{"compound": "Co₅₆B₂₆Si₉Y₉ glass", "method": "r2SCAN meta-GGA", "remark": "a learned potential made the glass", "density (d) [g/cm³]": 6.983, "average atomic coordination": 11.2, "avg. bond length [Å]": 2.457, "formation energy [eV atom⁻¹]": -0.158}
{"compound": "B₅₂N₂₁H₁₇Si₁₀ glass (ρ = 1.729 g/cm³)", "method": "r2SCAN meta-GGA", "remark": "a learned potential made the glass", "dielectric constant κ (static)": 7.17}
{"compound": "Hf₀.₉₁La₀.₀₉O₁.₃₅N₀.₄₀₃ glass", "method": "r2SCAN meta-GGA", "remark": "a learned potential made the glass", "dielectric constant κ (static)": 24.3}
{"compound": "80.2TiO₂–16.2Nb₂O₅–3.6Ta₂O₅ glass (mol%)", "method": "r²SCAN+rVV10", "remark": "a learned potential made the glass", "density (d) [g/cm³]": 4.360, "elastic modulus [GPa]": 95.4, "⟨CN_cation⟩": 5.54, "avg. bond length [Å]": 1.942, "formation energy [eV atom⁻¹]": -3.13}
{"compound": "As₄₃Te₃₀Se₁₇S₁₀ glass", "method": "r²SCAN+rVV10", "remark": "a learned potential made the glass", "density (d) [g/cm³]": 4.788, "elastic modulus [GPa]": 18.9, "average atomic coordination": 2.45, "avg. bond length [Å]": 2.523, "formation energy [eV atom⁻¹]": 0.0430}
{"compound": "75.8SiO₂–24.2Y₂O₃ glass (mol%)", "method": "r²SCAN+rVV10", "remark": "a learned potential made the glass", "density (d) [g/cm³]": 3.539, "elastic modulus [GPa]": 78.3, "⟨CN_cation⟩": 4.94, "avg. bond length [Å]": 1.968, "formation energy [eV atom⁻¹]": -3.31}
{"compound": "33.6In₂O₃–50.7SnO₂–15.7Ga₂O₃ glass (mol%)", "method": "r²SCAN with HSE06's shift", "remark": "a learned potential made the glass", "real part of the refractive index at 633 nm": 2.070}
{"compound": "B₄₈C₃₇H₁₅ glass (ρ = 2.249 g/cm³)", "method": "r²SCAN with HSE06's shift", "remark": "a learned potential made the glass; this method failed a lab check: refractive index", "real part of the refractive index at 633 nm": 2.826}
{"compound": "61.4ZrO₂–13.6Ta₂O₅–25TiO₂ glass (mol%)", "method": "r²SCAN with HSE06's shift", "remark": "a learned potential made the glass", "calculated E_g (Tauc) [eV]": 4.37, "real part of the refractive index at 633 nm": 2.207}
{"compound": "As₂₈Sb₅Te₃₇Se₃₀ glass", "method": "r²SCAN with HSE06's shift", "remark": "a learned potential made the glass", "real part of the refractive index at 1550 nm": 3.814}
{"compound": "As₃₄Si₁₁.₅Se₅₄.₅ glass", "method": "r²SCAN+D3", "remark": "a learned potential made the glass", "calculated band gap excluding tail states [eV]": 1.90}
{"compound": "As₃₀Ge₂₇Se₄₃ glass", "method": "r²SCAN+rVV10", "remark": "a learned potential made the glass", "density (d) [g/cm³]": 4.533, "elastic modulus [GPa]": 23.3, "average atomic coordination": 2.84, "avg. bond length [Å]": 2.436, "formation energy [eV atom⁻¹]": -0.0771}
{"compound": "79SiO₂–21MgO glass (mol%)", "method": "HSE06 hybrid DFT", "remark": "a learned potential made the glass", "calculated bandgap energy with band tails included [eV]": 5.55}
{"compound": "25.8Al₂O₃–48.5SnO₂–15.2In₂O₃–10.6Ga₂O₃ glass (mol%)", "method": "r²SCAN+rVV10", "remark": "a learned potential made the glass", "density (d) [g/cm³]": 5.421, "elastic modulus [GPa]": 127, "⟨CN_cation⟩": 5.20, "avg. bond length [Å]": 1.980, "formation energy [eV atom⁻¹]": -2.24}
{"compound": "70.2Al₂O₃–24.6MgO–5.3Ta₂O₅ glass (mol%)", "method": "r2SCAN meta-GGA", "remark": "a learned potential made the glass", "dielectric constant κ (static)": 9.81}
{"compound": "Ge₃₀Si₁₆Se₅₄ glass", "method": "r²SCAN+rVV10", "remark": "a learned potential made the glass", "density (d) [g/cm³]": 4.187, "elastic modulus [GPa]": 26.2, "average atomic coordination": 2.90, "avg. bond length [Å]": 2.421, "formation energy [eV atom⁻¹]": -0.220}
{"compound": "88.3HfO₂–11.7La₂O₃ glass (mol%)", "method": "r2SCAN meta-GGA", "remark": "a learned potential made the glass", "dielectric constant κ (static)": 19.9}
{"compound": "amorphous Si29S71", "method": "r²SCAN+rVV10", "remark": "a learned potential made the glass", "density (d) [g/cm³]": 1.781, "elastic modulus [GPa]": 8.94, "average atomic coordination": 2.58, "avg. bond length [Å]": 2.129, "formation energy [eV atom⁻¹]": -0.563}
{"compound": "61SnO₂–20ZnO–19HfO₂ glass (mol%)", "method": "r²SCAN with HSE06's shift", "remark": "a learned potential made the glass", "calculated E_g (Tauc) [eV]": 2.77, "real part of the refractive index at 633 nm": 2.059}
{"compound": "58.5Al₂O₃–30.2B₂O₃–11.3MgO glass (mol%)", "method": "r2SCAN meta-GGA", "remark": "a learned potential made the glass", "dielectric constant κ (static)": 7.41}
{"compound": "amorphous Hf64Al25Ti11 oxide", "method": "r²SCAN with HSE06's shift", "remark": "a learned potential made the glass", "calculated E_g (Tauc) [eV]": 4.58, "real part of the refractive index at 633 nm": 2.047}
{"compound": "amorphous Ge28Sn5Se67", "method": "r2SCAN meta-GGA", "remark": "a learned potential made the glass", "dielectric constant κ (static)": 8.42}
{"compound": "amorphous Zr68La17Si15 oxide", "method": "r2SCAN meta-GGA", "remark": "a learned potential made the glass", "dielectric constant κ (static)": 21.8}
{"compound": "48.9ZrO₂–40TiO₂–11.1Nb₂O₅ glass (mol%)", "method": "r2SCAN meta-GGA", "remark": "a learned potential made the glass", "dielectric constant κ (static)": 24.5}
{"compound": "Si₃₈Se₆₂ glass", "method": "r²SCAN with HSE06's shift", "remark": "a learned potential made the glass", "real part of the refractive index at 1550 nm": 2.162}
{"compound": "Si₆₁H₃₃N₆ glass (ρ = 1.900 g/cm³)", "method": "r²SCAN+rVV10", "remark": "a learned potential made the glass", "elastic modulus [GPa]": 58.8, "average atomic coordination": 3.90, "avg. bond length [Å]": 2.274, "formation energy [eV atom⁻¹]": 0.0819, "mean normal stress (positive in compression) [GPa]": 0.69}
{"compound": "44.9Ta₂O₅–55.1GeO₂ glass (mol%)", "method": "r²SCAN+rVV10", "remark": "a learned potential made the glass", "density (d) [g/cm³]": 6.163, "elastic modulus [GPa]": 74.2, "⟨CN_cation⟩": 5.04, "avg. bond length [Å]": 1.883, "formation energy [eV atom⁻¹]": -2.57}
{"compound": "24.3In₂O₃–18.6Al₂O₃–34.3MgO–22.9ZnO glass (mol%)", "method": "r2SCAN meta-GGA", "remark": "a learned potential made the glass", "dielectric constant κ (static)": 12.7}
{"compound": "La₀.₆₄Si₀.₂Hf₀.₁₆O₁.₀₀₄N₀.₄₅₁ glass", "method": "r²SCAN+rVV10", "remark": "a learned potential made the glass", "density (d) [g/cm³]": 6.211, "elastic modulus [GPa]": 84.5, "⟨CN_cation⟩": 5.83, "avg. bond length [Å]": 2.333, "formation energy [eV atom⁻¹]": -2.94}
{"compound": "Co₅₆Fe₂₉B₁₅ glass", "method": "r2SCAN meta-GGA", "remark": "a learned potential made the glass", "density (d) [g/cm³]": 8.121, "average atomic coordination": 12.4, "avg. bond length [Å]": 2.455, "formation energy [eV atom⁻¹]": 0.0306}
{"compound": "40.7HfO₂–19.8Al₂O₃–39.5ZrO₂ glass (mol%)", "method": "r2SCAN meta-GGA", "remark": "a learned potential made the glass", "dielectric constant κ (static)": 16.6}
{"compound": "Ge₂₅Si₂₅Te₅₀ glass", "method": "r²SCAN with HSE06's shift", "remark": "a learned potential made the glass", "real part of the refractive index at 1550 nm": 3.825}